Ir2TmP2 (space group #129) | r2SCAN | crystal density: 12.94 g/cc | energy relative to the most stable decomposition products: 29 meV per atom | DOS at EF: 0.30 per eV per atom
AgPt4Ge (space group #2) | r²SCAN+rVV10 | crystal density: 17.26 g/cc | energy relative to the most stable decomposition products: 23 meV per atom | cohesion energy: 5.50 eV per atom | DOS at EF: 0.45 per eV per atom
Mg-based ZIF bearing F at ring positions 2, 4 and 5 | r²SCAN-D4 | ρ_calc: 1.05 g/cc
Cu4BaS3 (space group #63) | r2SCAN | crystal density: 5.64 g/cc | energy relative to the most stable decomposition products: 9 meV per atom | cohesion energy: 4.09 eV per atom
CuNiY2 (space group #221) | r2SCAN | crystal density: 6.25 g/cc | energy relative to the most stable decomposition products: 48 meV per atom | cohesion energy: 4.46 eV per atom | DOS at EF: 0.74 per eV per atom
FeY2 (space group #140) | PBE | crystal density: 5.39 g/cc | cohesion energy: 4.34 eV per atom | DOS at EF: 1.32 per eV per atom
CeSrN2 (space group #166) | r2SCAN | crystal density: 6.19 g/cc | energy relative to the most stable decomposition products: -115 meV per atom | cohesion energy: 5.24 eV per atom
NiYC2 (space group #38) | r2SCAN | crystal density: 5.88 g/cc | cohesion energy: 6.44 eV per atom | DOS at EF: 0.269 per eV per atom
Ca2O2Cl2 (space group #12) | optB86b-vdW | crystal density: 2.62 g/cc | energy relative to the most stable decomposition products: 33 meV per atom
LiBiOCl2 (space group P4/nmm) | r²SCAN+rVV10 | crystal density: 5.37 g/cc | cohesion energy: 3.62 eV per atom
InCu2Nd (space group #225) | r2SCAN | crystal density: 8.38 g/cc | energy relative to the most stable decomposition products: 36 meV per atom | DOS at EF: 0.32 per eV per atom
NbS2I2 (space group #2) | r²SCAN+rVV10 | crystal density: 4.73 g/cc | cohesion energy: 3.95 eV per atom